| compound | space group | functional | atomic volume [Å^3/atom] |
|---|---|---|---|
| rhombohedral Rh2IrPt | R-3m | r2SCAN | 14 |